Simulation summary

Within DFT (PBEsol), the (010) surface of Ti3CN2 (Cmmm) (12.7 Å film) is found to have a DOS within ~0.2 eV of EF of 0.355 states/eV per atom. Within LAK, a (001) slab of scheelite-type zirconium germanate (10.5 Å slab) is found to have a CBM depth below vacuum of 3.21 eV. Within DFT (PBEsol), a Ru-on-Fe substitution (Ru_Fe) in L21 Co₂FeSi (1-in-8 replacement) (remark: doubtful) is found to have a DOS within ~0.4 eV of EF of 0.809 states/eV per atom, a spin polarisation near the Fermi level of -47.98 % and a net spin magnetization integrated over the cell of 39.54 Bohr magnetons. A (001) slab of scheelite-type barium tungstate (#88) (9.7 Å slab) was studied in PW91 (remark: doubtful: it includes the strain energy of another functional's geometry), where its surface energy σ equals 0.35 J m-2. Within DFT (r2SCAN), a Ge-on-P substitution (Ge_P) (site 3 of 3) in Ga₄Al₂P₃As₃ (#156) (1-in-9 replacement) is found to have a substitution energy of 1.87 eV. The (111) surface of SrH2 (Fm-3m) (16.9 Å film) was studied in r2SCAN+D4 (remark: doubtful: it includes the strain energy of another functional's geometry), where its surface energy σ equals 0.41 J m-2. A (112̄0) slab of PtNiAl₃ (#156) (4.1 Å slab) was studied in DFT (PBE), where its DOS within ~0.2 eV of EF equals 0.523 states/eV per atom. Within DFT (PBE), a sheet of TiSTe (in-plane strain εxx = εyy = +1%) is found to have a unit-cell parameter a of 3.630 Å and a thickness between the outermost atoms of 3.076 Å.